tetragonal La2Au4Ga3Sb in P-4m2, tetragonal
functional: r²SCAN
width of the hyperbolic region: 0.00 eV
mean interband ε″ (800–2500 nm): 31